Calculated properties

tetragonal ZnMgGe₂As₄(110) (I4̄) by r2SCAN+rVV10 -> surface energy γ 0.80 J/m^2
rhombohedral Co₈NbHf₂Sc(101̄1) (R3m) by r2SCAN -> surface energy γ 2.38 J/m^2